Simulation summary

Ba2LaTaO6 (space group R-3)
functional: r²SCAN
E(VB) − E(VB−1): 0.01 eV